| Crystal | Case | Method | Remark | net Bader charge of the palladium atom in the ground state [e] | Bader charge of Pd with the core hole (hole charge included) [e] |
|---|---|---|---|---|---|
| bare Pd(111) | surface Pd atom (bonded to 9 Pd, and to C of the adsorbate; 0.1 Å above the adsorbate-free surface's top heavy atom) beside the adsorbed product of the step ZnEt2 → ZnEt* + Et*, coverage 0.95 per nm² | r2SCAN on r2SCAN+rVV10 geometries | the product may have lower forms | 0.07 | 0.20 |